| formula | symmetry | case | functional | result |
|---|---|---|---|---|
| gallium phosphide (GaP) | - | Ti atom occupying a Ga lattice site (TiGa), charge 0, spin 1/2, about D2 symmetry, nucleus: Ti with 4 P at 2.42 to 2.43 Å, part of the defect and with the most spin | r2SCAN on HSE06 geometries | net unpaired spin inside the atomic Voronoi polyhedron 0.889 electrons |
| zinc-blende GaAs | F-43m | Mn on Ga's site, charge 0, spin 2, about C3v symmetry, nucleus: Ga with 4 As at 2.45 to 2.46 Å, 4.0 Å from the atom with the most spin, mean of 3 alike | r2SCAN on HSE06 geometries | net unpaired spin inside the atomic Voronoi polyhedron 0.004 electrons |
| HfZrO4 | Pc | N on O's site next to Y on Zr's site, polar orthorhombic phase, Hf and Zr in alternate (001) planes, charge +1, spin 1/2, on the O site with 2 Hf and 1 Zr at a mean 2.11 Å, about C1 symmetry, nucleus: Hf with 6 O at 2.07 to 2.29 Å and 1 N at 2.23 Å, 2.23 Å from the atom with the most spin | HSE | net unpaired spin inside the atomic Voronoi polyhedron 0.014 electrons; p-projected spin magnetization within the atom's PAW sphere 0.002 electrons; d-orbital spin population in the atom's PAW sphere 0.009 electrons |
| wurtzite GaN | P63mc | Ca on Ga's site next to Sc on Ga's site, charge +1, spin 1, about Cs symmetry, nucleus: Sc with 4 N at 2.02 to 2.08 Å, part of the defect, 4.84 Å from the atom with the most spin | PBEsol on HSE06 geometries | net unpaired spin inside the atomic Voronoi polyhedron 0.004 electrons |